Computed values

Formula & Symmetry & Method & Unscreened plasma energy of free electrons [eV] & Lowest plasmon [eV] & Sunlight absorbed by an opaque piece [%] & Daylight through a 10 nm film [%] & Mean interband ε2 from 800 to 2500 nm \\
\hline
HfMnCo2 & Fm-3m & DFT (r2SCAN) & 4.40 & 9.70 & 49 & 21 & 12 \\